With harmonic transition-state theory on rev-vdW-DF2, we obtain for the reaction Mo(NH3)Cp2* → Mo(NH2)Cp2* + H* on Mo/N-terminated β-Mo2N(001) (remark: this method missed its lab check on barriers; an adsorbate's ring lies on the surface, and has nearly left its metal) a log10(k_f/s⁻¹) at 200 °C of 5.9, a log10(k_f/s⁻¹) at 300 °C of 6.9, a log10(k_f/s⁻¹) at 400 °C of 7.7 and a log10 of the site-normalized backward rate constant in s⁻¹ at unit coverages, 300 °C of 0.9.